First-principles data

CsCu2S2 (I4/mmm), element: Cu / r²SCAN, harmonic / root-mean-square displacement of Cu along one axis at 298 K by r2SCAN 0.120 Å
Pd2CuZn (Fm-3m, No. 225), element: Cu / r²SCAN, harmonic / root-mean-square displacement of Cu along one axis at 298 K by r2SCAN 0.084 Å
K2LiCuTe2 (P-4m2, No. 115), element: Cu / r²SCAN+rVV10, harmonic / root-mean-square displacement of Cu along one axis at 298 K by r2SCAN 0.164 Å
NaCuSe (P4/nmm, No. 129), element: Cu / r²SCAN, harmonic / root-mean-square displacement of Cu along one axis at 298 K by r2SCAN 0.189 Å
CuCd2GaTe4 (I-42m, No. 121) / r²SCAN+rVV10, harmonic / root-mean-square displacement of Cu along one axis at 298 K by r2SCAN 0.142 Å